Computed values

Calculations on Zr<sub>3</sub>O [P6<sub>3</sub>22] with r2SCAN meta-GGA yield a real permittivity ε′ at 633 nm of 4.9 and an imaginary part of the relative permittivity at 633 nm of 21.
With r²SCAN+U, we obtain for CoSr<sub>2</sub>Ge<sub>2</sub>O<sub>7</sub> [P-42<sub>1</sub>m] a m<sub>h</sub> (∥ ab) of 18 m_e.
With r2SCAN meta-GGA, we obtain for CrAl3 [I4/mmm] a Fermi-level density of states of 0.27 per eV per atom.
Calculations on RhLiS<sub>2</sub> [P-3m1] with r²SCAN+SOC yield a magnitude of the valence-band spin splitting of 0.00 meV, a valence-band spin-splitting coefficient α of 0.00 eV Å, a SOC-induced conduction-band spin splitting of 0.00 meV and a spin-splitting strength α in the conduction band of 0.00 eV Å.
With r²SCAN+U, we obtain for MoNa<sub>2</sub>F<sub>5</sub> [C2/c] a ΔE<sub>hull</sub> of 11 meV/atom and a D<sub>calc</sub> of 3.44 g/cm3.
Calculations on C2H4LiNaO5 [P-1] with r²SCAN+rVV10 yield a ΔE<sub>hull</sub> of 85 meV/atom, a cohesive energy of the solid of 4.54 eV/atom and a D<sub>calc</sub> of 1.76 g/cm3.
Calculations on CsBiMgTe3 [P21/m] with HSE06 hybrid DFT yield a calculated bandgap of 1.98 eV.
Calculations on FeTi<sub>6</sub>Sb<sub>2</sub> [P-62m] with r2SCAN meta-GGA yield a μ_0M_s of 0.057 T and a P(E<sub>F</sub>) of -11 %.
Calculations on BaYZn3GaO7 [P63mc] with r2SCAN meta-GGA yield an average Bader charge of Ba of 1.61 e, an average Bader charge of Y of 2.26 e, an average Bader charge of Zn of 1.26 e, an average Bader charge of Ga of 1.89 e and an average Bader charge of O of -1.36 e.
With r²SCAN+rVV10, we obtain for Ba<sub>2</sub>HOBr [P3m1] a ΔE<sub>hull</sub> of 17 meV/atom, a cohesive energy of the solid of 4.35 eV/atom and a D<sub>calc</sub> of 4.76 g/cm3.
With r²SCAN+U, we obtain for MgNiSnO<sub>9</sub>P<sub>2</sub> [Pnma] an absolute value of the nuclear quadrupole coupling constant of nickel of 16.5 MHz, a highest zero-field quadrupole resonance frequency of the Ni nuclei of 8.33 MHz, an EFG V<sub>zz</sub> (Sn) of -10.8 ×10²¹ V/m² and a Sn-site field-gradient asymmetry parameter of 0.95.
Calculations on tin-119 Mössbauer spectra of Sn<sub>2</sub>MnLa<sub>6</sub>S<sub>14</sub> [P3] with r2SCAN meta-GGA yield an average Mössbauer isomer shift (IS) referenced to CaSnO<sub>3</sub> or SnO<sub>2</sub> of 1.32 mm/s.
Calculations on YSF [C2/m] with r2SCAN meta-GGA yield a ΔE<sub>hull</sub> of 70 meV/atom, a cohesive energy of the solid of 5.93 eV/atom and a D<sub>calc</sub> of 3.99 g/cm3. When YSF (hexagonal β, P63/mmc) is measured, the density is 3.93 g/cm³ (293 K, directly measured, not X-ray, direct density measurement).
Calculations on Ru<sub>6</sub>Zr<sub>5</sub>Mg [Immm] with r2SCAN meta-GGA yield an avg. Bader vol. (Mg) of 5.3 Å^3, an avg. Bader vol. (Zr) of 12.9 Å^3 and an avg. Bader vol. (Ru) of 22.1 Å^3.
With r2SCAN meta-GGA, we obtain for Pu<sub>2</sub>LaNa<sub>3</sub>S<sub>6</sub> [C2/m] a ΔE<sub>f</sub> of -2.00 eV/atom.
Calculations on AuLaBa<sub>2</sub>O<sub>6</sub> [Fm-3m] with r2SCAN meta-GGA yield a bulk modulus divided by modulus of rigidity of 2.35, a longitudinal wave speed c<sub>L</sub> of 5.26 km s⁻¹, a v<sub>t</sub> of 2.74 km s⁻¹, a mean sound speed of 3.07 km s⁻¹, a Debye temperature θ<sub>D</sub> of 363 K and an amorphous limit of the lattice thermal conductivity of 0.95 W/m-K.
Calculations on Na<sub>2</sub>Mo<sub>2</sub>O<sub>11</sub>Se<sub>2</sub> [C2/c] with r2SCAN meta-GGA yield a shortest Se–O distance of 1.69 angstrom, a shortest Mo–O distance of 1.71 angstrom and a shortest Na–O distance of 2.38 angstrom.
With r2SCAN meta-GGA, we obtain for Al<sub>14</sub>Cu<sub>3</sub>S<sub>24</sub> [Cm] a shortest Cu–S distance of 2.18 angstrom and a shortest Al–S distance of 2.22 angstrom.
Calculations on stannite-type HgCu<sub>2</sub>SiTe<sub>4</sub> with r²SCAN+rVV10 yield a G of 23.8 GPa, a Young's modulus (Y) of 62.8 GPa, a Poisson's ratio ν of 0.32, a D<sub>calc</sub> of 6.53 g/cm3, a K of 57.0 GPa and a universal anisotropy index A^U of 0.85. Experimentally, it has a density of 6.5416 g/cm³ (tetragonal, calculated from X-ray cell).
Calculations on Zn<sub>3</sub>ScCa<sub>2</sub> [Cmmm] with r2SCAN meta-GGA yield a Ca 3d partial density of states at the Fermi level per eV per Ca atom of 0.53, a Sc 3d partial density of states at the Fermi level per eV per Sc atom of 0.99 and a Zn 3d partial density of states at the Fermi level per eV per Zn atom of 0.008.
With r2SCAN meta-GGA, we obtain for K<sub>5</sub>CmMo<sub>4</sub>O<sub>16</sub> [P2/m] an effective density of states in the valence band at 300 K of 6.5e+20 cm⁻³, a spacing between the uppermost valence band and the next one of like spin of 0.06 eV and a ΔE to VB top of opposite spin of 0.60 eV.
Calculations on C<sub>18</sub>H<sub>26</sub>CuN<sub>4</sub>O<sub>4</sub> [P-1] with HSE06 hybrid DFT yield a maximum magnitude of the atomic-sphere moment μ(Cu) of 0.72 μ_B.
Calculations on Ca5ZnGa2 [I4/mcm] with r2SCAN meta-GGA yield an atomic volume of 29.5 Å^3/atom.
Calculations on AuLaH [P4/nmm] with r2SCAN meta-GGA yield a density of states at the Fermi level with spin-orbit coupling of 0.49 per eV per atom.